First-principles data

| crystal | space group | system | theory | total net spin on manganese atoms [electrons] | total net spin on oxygen atoms [electrons] | total net spin on titanium atoms [electrons] |
|---|---|---|---|---|---|---|
| rutile TiO2 | P42/mnm | Mn on Ti's site, charge 0, spin 3/2, about D2h symmetry | r2SCAN on HSE06 geometries | 2.80 | 0.14 | 0.06 |